Calculated properties

We ran RPBE on Hg2SSe in R-3m, no. 166 and found that its N(E) within ~0.2 eV of E_F is 0.429 states/eV per atom and its Fermi velocity averaged over the Fermi surface is 5.357 10⁵ m/s. When Cu4YLi in F-43m, no. 216 (-1.5% axial strain in the [110] direction) is calculated with DFT-PBEsol, the volume per atom is 15 Å3/atom. We ran DFT (r2SCAN) on C (carbon) in R-3, no. 148 (remark: without LO-TO splitting) and found that its highest Γ-point phonon frequency is 1284 1/cm. As measured, C (diamond, Fd-3m) has a highest zone-centre phonon of 1332 cm⁻¹ (single crystal, T2g, Raman). We ran DFT-PBEsol on Ti2ZrSi2 in I4/mmm and found that its min. optical phonon freq. at Γ (imag. as negative) is 167.9 1/cm. When Pb6SeTe5 in P-3m1, no. 164 (+2% [11-20] uniaxial strain, lateral dimensions fixed) is calculated with DFT (r2SCAN) (remark: doubtful), the CBM effective mass is 0.18 m₀. When HgInNaSr in P4/nmm, no. 129 is calculated with DFT (r2SCAN), the formation energy is -0.4 eV atom⁻¹. We ran optB88-vdW on MoO3-II in P21/m (remark: doubtful: it includes the strain energy of another functional's geometry) and found that its relative total energy (P21/c phase taken as zero) is 27.64 meV per atom. We ran DFT-PBE on In3Ni9C in P4/mmm, no. 123 and found that its N(E) within ~0.4 eV of E_F is 0.770 states/eV per atom.